r2SCAN meta-GGA run on AgPdZr [I4mm], (110) facet, 7.4 Å thick film finished: work function = 4.23 eV
HSE06 hybrid DFT run on PTeU [I4/mmm], (100) facet, 4.0 Å thick film (remark: doubtful) finished: work function = 4.49 eV
BEEF-vdW run on Mn2Rh3Ge [P-3m1], (11-20) surface, 8.5 Å film finished: work function = 4.83 eV
DFT (PBEsol) run on Ru2WZn [P4/mmm], (110) facet, 4.3 Å thick film finished: work function = 4.90 eV